Ga2(SeO4)3 (R-3): theory against experiment

Density
- expt.: 4.1 g/cm³ (rhombohedral, powder)
- expt.: 4.13 g/cm³ (rhombohedral, powder, X-ray density)
- calculated, r2SCAN+rVV10: 4.16 g/cm³
- calculated, HSE06 hybrid DFT: 4.02 g/cm³
- calculated, r2SCAN meta-GGA: 4.08 g/cm³